crystal  symmetry  method  c44 [GPa]  Hill-averaged Poisson ratio  polycrystalline longitudinal sound velocity [km/s]  polycrystalline transverse sound velocity [km/s]  θD from the mean sound velocity [K]
HfZrN2  No. 123  PET-OMAD-S (machine-learned potential)  106.2  0.260  6.483  3.691  540.0